First-principles data

HSE06 run on CoNi2Au3Sn6 (C2/m) (remark: doubtful: it includes the strain energy of another functional's geometry) finished: enthalpy of formation = -0.1 eV/atom
PBEsol run on Sr2HfSe4 (P2_1/m) finished: enthalpy of formation = -1.6 eV/atom
BLYP run on K2ScSbTe4 (P2/m) (remark: doubtful: it includes the strain energy of another functional's geometry) finished: enthalpy of formation = -0.9 eV/atom
r2SCAN run on ordered Mg2Si0.25Ge0.75 (Pm-3m) finished: enthalpy of formation = -0.3 eV/atom
PBEsol run on Al4NPAs2 (I-42m) finished: enthalpy of formation = -0.6 eV/atom
HSE06 run on Sc4InC2S (P-6m2) (remark: doubtful: it includes the strain energy of another functional's geometry) finished: enthalpy of formation = -1.1 eV/atom
HSE06 run on Nb2Ta3Al (R-3m) (remark: doubtful: it includes the strain energy of another functional's geometry) finished: enthalpy of formation = 0.0 eV/atom
HSE06 run on TaAgS2 (P6_3/mmc) (remark: doubtful: it includes the strain energy of another functional's geometry) finished: enthalpy of formation = -0.9 eV/atom